According to r2SCAN, Ni₂CuIn₂ [P-3m1, No. 164] ((0001)-plane biaxial strain: +1.5%) has an atomic volume of 16.1 Å³ per atom.
According to r2SCAN, CaAg₂AlSe₄ [I222, No. 23] has a DOS within ~0.2 eV of EF of 0.307 states/eV per atom.
According to PBEsol, Ag₃Ru₄ [R-3m, No. 166] ((0001)-plane biaxial strain: +2%) has an atomic volume of 15.2 Å³ per atom.
At the HSE06 level, Ti5NbCu6 [Immm] shows a calculated band gap of 0.00 eV.
According to r2SCAN, ordered In₀.₇₅Ga₀.₂₅P₀.₇₅Sb₀.₂₅ [Cm, No. 8] (-3% uniaxial strain parallel to [010]) has a longest P–X distance (X = first-shell neighbor) of 2.648 Å and an average transverse strain of 0.748 %.
According to HSE06, Ge₃Pb₄C₅ [P3m1, No. 156] (remark: doubtful: it includes the strain energy of another functional's geometry) has a formation energy from the elements of 1.06 eV per atom.
At the PET-MAD-S 1.6+D3(BJ) (machine-learned potential) level, ordered Hg₀.₂₅Cd₀.₇₅Se₀.₅Te₀.₅ [P3m1, No. 156] shows an atomic volume of 31.5 Å³ per atom.
According to HSE06+D3, COS (carbon oxysulfide) [R3m, No. 160] (at 6 GPa) has a relative change in volume ΔV/V0 of -31.99 %.
At the SCAN level, HfZr₄C₄N [I4/mmm, No. 139] shows a DOS within ~0.2 eV of EF of 0.146 states/eV per atom.
According to PET-OMat-S (machine-learned potential), NiS₂O₇ [P-1, No. 2] has a Hill shear modulus of 20.73 GPa, a VRH-averaged elastic modulus E of 53.54 GPa, a VRH Poisson's ratio of 0.292, a speed of sound (longitudinal, polycrystalline) of 4.984 km/s, a polycrystalline transverse sound velocity of 2.703 km/s and a Debye temperature (elastic) of 374.8 K.
According to PBEsol+DMFT, SrFe₂O₆ [P6₃/mcm, No. 193] (remark: not the ground state) has a long-time d-shell moment in the paramagnet (maximum over sites) of 2.811 μB and a highest instantaneous on-site magnetic moment of the d electrons of 3.082 μB.
At the r2SCAN level, In₂Ga₂N₂AsSb [C2, No. 5] shows a formation energy from the elements of -0.13 eV per atom.
At the r2SCAN level, NiIr2Si2 [P-3m1] shows a formation energy from the elements of -0.59 eV per atom.
At the PBEsol level, Ta₃TiC₄ [Pm-3m, No. 221] shows an atomic volume of 10.7 Å³ per atom.
At the PBEsol level, TiWNi₂Si₂ [P2₁/m, No. 11] (at 5 GPa) shows a DOS within ~0.4 eV of EF of 0.610 states/eV per atom.
At the r2SCAN level, BaSrPBr [R3m] shows a B0 of 31 GPa.